DFT results

Compound & System & Functional & Remark & Dissociation energy at 0 K [eV] \\
\hline
reaction NH$_{2}$OH⁺(g) → H$_{2}$NO⁺(g) + H(g) & parent molecule: hydroxylamine & ωB97M-V//ωB97X-D3(BJ) & not checked against measurements & 3.27 \\
gas-phase reaction HfCl$_{2}$(OH)$_{2}$⁻ → HfCl(OH)$_{2}$ + Cl⁻ & - & ωB97M-V//ωB97X-D3(BJ) & not checked against measurements & 1.96 \\
F atom loss from gas-phase RuF$_{2}$⁻ to give RuF⁻ & - & ωB97M-V//ωB97X-D3(BJ) & not checked against measurements & 5.93 \\
the gas-phase dissociation AlCl(SH)⁺ → Al(SH) + Cl⁺ & - & ωB97M-V//ωB97X-D3(BJ) & not checked against measurements & 8.78 \\
the gas-phase dissociation HfMe(NMe2)⁻ → Hf(NMe2) + CH3⁻ & - & ωB97M-V//ωB97X-D3(BJ) & not checked against measurements; more diffuse functions might bind the anion more & 3.07 \\
gas-phase dissociation SnHMe2⁺ → SnHMe⁺ (rearranged) + CH3 & - & ωB97M-V//ωB97X-D3(BJ) & not checked against measurements & 2.20 \\
unimolecular decomposition PtBr$_{2}$(CO)⁻ → CO + PtBr$_{2}$⁻ in vacuum & - & ωB97M-V//ωB97X-D3(BJ) & not checked against measurements & 1.10 \\
gas-phase dissociation Fe(CO)3(CNMe)⁻ → Fe(CO)3 + CNMe⁻ (as loosely held pieces) & CNMe: methyl isocyanide & ωB97M-V//ωB97X-D3(BJ) & not checked against measurements & 3.08 \\
the gas-phase dissociation WCp(CO)(NO)⁺ → WCp(CO)⁺ + NO & - & ωB97M-V//ωB97X-D3(BJ) & not checked against measurements; far from the other functionals; the double hybrid and the other functionals disagree & 3.11 \\
gas-phase dissociation SnF4(C2H4)⁺ (in loosely held pieces) → SnF3(C2H4) + F⁺ & - & ωB97M-V//ωB97X-D3(BJ) & not checked against measurements & 11.83 \\
the gas-phase dissociation Si(OMe)3(O2CH)⁻ → Si(OMe)2(O2CH) + OCH3⁻ & - & ωB97M-V//ωB97X-D3(BJ) & not checked against measurements; the ion is at best metastable & 3.15 \\
the gas-phase dissociation ReI⁺ → Re + I⁺ & - & ωB97M-V//ωB97X-D3(BJ) & not checked against measurements; includes a large, rough spin-orbit shift & 4.53 \\